crystal, symmetry, functional, result
YAgAl3, I4mm, r2SCAN, field gradient Vzz (Y) 4.76 ×10²¹ V/m²; field gradient's asymmetry (Y) 0.00; field gradient Vzz (Ag) -3.07 ×10²¹ V/m²; field gradient's asymmetry (Ag) 0.00
Li4FeNbO6, C2, r2SCAN+U, field gradient Vzz (Fe) 0.78 ×10²¹ V/m²; field gradient's asymmetry (Fe) 0.24; field gradient Vzz (Nb) 1.67 ×10²¹ V/m²; field gradient's asymmetry (Nb) 0.92; quadrupole coupling size (Nb) 13.0 MHz; highest NQR line (Nb) 2.00 MHz
YPdSn2, P4/nmm, r2SCAN, field gradient Vzz (Y) -0.69 ×10²¹ V/m²; field gradient's asymmetry (Y) 0.00; field gradient Vzz (Pd) 0.34 ×10²¹ V/m²; field gradient's asymmetry (Pd) 0.00; quadrupole coupling size (Pd) 5.44 MHz; highest NQR line (Pd) 1.63 MHz
La3Ni2PdSn3, P-62m, r2SCAN, field gradient Vzz (Sn) 10.7 ×10²¹ V/m²; field gradient's asymmetry (Sn) 0.06
ScIrGa4Al, P4/mmm, r2SCAN, field gradient Vzz (Sc) -0.67 ×10²¹ V/m²; field gradient's asymmetry (Sc) 0.00; quadrupole coupling size (Sc) 3.54 MHz; highest NQR line (Sc) 0.758 MHz; field gradient Vzz (Ga) 12.6 ×10²¹ V/m²; field gradient's asymmetry (Ga) 0.45
Ti3Fe4Al, P4/mmm, r2SCAN, field gradient Vzz (Al) -1.18 ×10²¹ V/m²; field gradient's asymmetry (Al) 0.00; quadrupole coupling size (Al) 4.17 MHz; highest NQR line (Al) 1.25 MHz
NbRhCu, I4mm, r2SCAN, field gradient Vzz (Nb) -0.90 ×10²¹ V/m²; field gradient's asymmetry (Nb) 0.00; quadrupole coupling size (Nb) 6.96 MHz; highest NQR line (Nb) 1.16 MHz; field gradient Vzz (Rh) -6.40 ×10²¹ V/m²; field gradient's asymmetry (Rh) 0.00
YPdPt2Ge2, P-3m1, r2SCAN, field gradient Vzz (Y) -1.63 ×10²¹ V/m²; field gradient's asymmetry (Y) 0.00; field gradient Vzz (Pd) 2.48 ×10²¹ V/m²; field gradient's asymmetry (Pd) 0.00; quadrupole coupling size (Pd) 39.5 MHz; highest NQR line (Pd) 11.9 MHz
Y3GeTe2, C2/c, r2SCAN+rVV10, field gradient Vzz (Ge) -1.95 ×10²¹ V/m²; field gradient's asymmetry (Ge) 0.13; quadrupole coupling size (Ge) 9.24 MHz; highest NQR line (Ge) 1.54 MHz
NiRh2Pt9, P4/mmm, r2SCAN, field gradient Vzz (Ni) -4.73 ×10²¹ V/m²; field gradient's asymmetry (Ni) 0.00; quadrupole coupling size (Ni) 18.5 MHz; highest NQR line (Ni) 9.26 MHz; field gradient Vzz (Rh) -0.68 ×10²¹ V/m²; field gradient's asymmetry (Rh) 0.00
CdZnS2, Pna21, r2SCAN, field gradient Vzz (Cd) -0.92 ×10²¹ V/m²; field gradient's asymmetry (Cd) 0.97; field gradient Vzz (Zn) 0.31 ×10²¹ V/m²; field gradient's asymmetry (Zn) 0.37; quadrupole coupling size (Zn) 0.926 MHz; highest NQR line (Zn) 0.271 MHz
Mg2CoPt9, P4/mmm, r2SCAN, field gradient Vzz (Mg) 0.04 ×10²¹ V/m²; field gradient Vzz (Co) -2.74 ×10²¹ V/m²; field gradient's asymmetry (Co) 0.00; quadrupole coupling size (Co) 27.8 MHz; highest NQR line (Co) 5.95 MHz
C14H10Br2Cu2N4, C2/c, r2SCAN+rVV10, field gradient Vzz (Cu) 5.37 ×10²¹ V/m²; field gradient's asymmetry (Cu) 0.71; quadrupole coupling size (Cu) 28.6 MHz; highest NQR line (Cu) 15.4 MHz; field gradient Vzz (Br) 20.3 ×10²¹ V/m²; field gradient's asymmetry (Br) 0.72
MnAuAl, P63/mmc, r2SCAN, field gradient Vzz (Mn) -1.94 ×10²¹ V/m²; field gradient's asymmetry (Mn) 0.23; quadrupole coupling size (Mn) 15.4 MHz; highest NQR line (Mn) 4.59 MHz; field gradient Vzz (Al) 3.09 ×10²¹ V/m²; field gradient's asymmetry (Al) 0.05
Ba2AgSn6, P-3m1, r2SCAN, field gradient Vzz (Ba) -0.89 ×10²¹ V/m²; field gradient's asymmetry (Ba) 0.00; quadrupole coupling size (Ba) 5.07 MHz; highest NQR line (Ba) 2.54 MHz; field gradient Vzz (Ag) -3.23 ×10²¹ V/m²; field gradient's asymmetry (Ag) 0.00
CaN2Cl2, C2/m, r2SCAN+rVV10, field gradient Vzz (Ca) 1.40 ×10²¹ V/m²; field gradient's asymmetry (Ca) 0.01; quadrupole coupling size (Ca) 1.38 MHz; highest NQR line (Ca) 0.295 MHz; field gradient Vzz (N) -11.5 ×10²¹ V/m²; field gradient's asymmetry (N) 0.00
Sc3AuCN, P-3m1, r2SCAN, field gradient Vzz (C) 0.87 ×10²¹ V/m²; field gradient's asymmetry (C) 0.00; field gradient Vzz (N) 0.07 ×10²¹ V/m²; field gradient's asymmetry (N) 0.00; quadrupole coupling size (N) 0.033 MHz; highest NQR line (N) 0.025 MHz
stannite Cu2HgSnTe4, -, r2SCAN+rVV10, field gradient Vzz (Cu) -0.57 ×10²¹ V/m²; field gradient's asymmetry (Cu) 0.00; quadrupole coupling size (Cu) 3.05 MHz; highest NQR line (Cu) 1.53 MHz; field gradient Vzz (Sn) -1.69 ×10²¹ V/m²; field gradient's asymmetry (Sn) 0.00
Sc3Mg2Pd3, P63/mcm, r2SCAN, field gradient Vzz (Sc) 1.29 ×10²¹ V/m²; field gradient's asymmetry (Sc) 0.79; quadrupole coupling size (Sc) 6.87 MHz; highest NQR line (Sc) 1.37 MHz; field gradient Vzz (Mg) 0.20 ×10²¹ V/m²; field gradient's asymmetry (Mg) 0.00
Sr2AgSbO6, P21/c, r2SCAN, field gradient Vzz (Sb) -16.8 ×10²¹ V/m²; field gradient's asymmetry (Sb) 0.10; quadrupole coupling size (Sb) 221 MHz; highest NQR line (Sb) 66.1 MHz
ThPoSe, Pnma, r2SCAN+rVV10, field gradient Vzz (Th) -9.02 ×10²¹ V/m²; field gradient's asymmetry (Th) 0.29; quadrupole coupling size (Th) 678 MHz; highest NQR line (Th) 200 MHz; field gradient Vzz (Po) -17.1 ×10²¹ V/m²; field gradient's asymmetry (Po) 0.19
Zr5NiPb3, P63/mcm, r2SCAN, field gradient Vzz (Ni) 2.07 ×10²¹ V/m²; field gradient's asymmetry (Ni) 0.00; quadrupole coupling size (Ni) 8.12 MHz; highest NQR line (Ni) 4.06 MHz; field gradient Vzz (Pb) 21.5 ×10²¹ V/m²; field gradient's asymmetry (Pb) 0.94
BaTaS3, Pnma, r2SCAN, field gradient Vzz (Ba) 2.46 ×10²¹ V/m²; field gradient's asymmetry (Ba) 0.79; quadrupole coupling size (Ba) 14.0 MHz; highest NQR line (Ba) 7.70 MHz
NaAcNbN3, C2/c, r2SCAN, field gradient Vzz (Na) -1.23 ×10²¹ V/m²; field gradient's asymmetry (Na) 0.89; quadrupole coupling size (Na) 3.09 MHz; highest NQR line (Na) 1.74 MHz; field gradient Vzz (Ac) -8.40 ×10²¹ V/m²; field gradient's asymmetry (Ac) 0.29